crystal & symmetry & system & theory & remark & result \\
\hline
orthorhombic V$_3$W$_3$Cr$_2$ & Immm & (010) surface, 10.7 Å thick & r2SCAN & - & surface energy 3.3 J/m2 \\
monoclinic La$_2$AuGe & P2$_1$/m & - & HSE06 & - & density of states within about 0.4 eV of the Fermi level 0.774 states/eV per atom \\
Y2SiMoO8 & C2 & neutral Y vacancy (site 2 of 2), 24-atom cell & HSE06 & - & theoretical gap between filled and empty levels 1.875 eV; net spin moment of the cell 3 μB; largest spin moment on one atom 0.680 μB \\
BaPt2In & R-3m & (11-20) surface, 9.3 Å film & AM05 & - & theoretical band gap 0.0 eV \\
tetragonal CsK$_2$CoO$_2$ & I4/mmm & Ba incorporated on the Cs sublattice (BaCs), 1 out of 5 & r2SCAN+rVV10 & - & largest spin moment on one atom 1.785 μB \\
tetragonal Ti$_4$NO & I4$_1$md & (110) surface, 12.3 Å thick & vdW-DF3-opt1 & - & density of states within about 0.2 eV of the Fermi level 1.084 states/eV per atom \\
hexagonal WCo & P6$_3$/mmc & Ir incorporated on the Co sublattice (IrCo), 1 out of 18 & HSE06 & - & density of states within about 0.4 eV of the Fermi level 0.549 states/eV per atom \\
Sr2In2Bi2As & C2/m & neutral As vacancy, 28-atom cell & r2SCAN & - & density of states within about 0.4 eV of the Fermi level 0.360 states/eV per atom \\
orthorhombic YLuNi$_2$In$_4$ & Amm2 & - & r2SCAN & - & transverse speed of sound in a polycrystal 2.320 km/s; elastic Debye temperature 282.6 K \\
NbFeGe & Pnma & (010) surface, 7.6 Å film & HSE06 & doubtful: it includes the strain energy of another functional's geometry & surface energy 0.6 J/m2 \\
Cs3RbBr4 & Im-3m & Se substituting for Br, 1 in 16 & r2SCAN & - & net spin moment of the cell 0.999 μB; largest spin moment on one atom 0.495 μB \\
cubic CaWF$_6$ & Fm$\bar{3}$m & (001) surface, 12.6 Å thick & PBEsol & - & work function 3.5 eV \\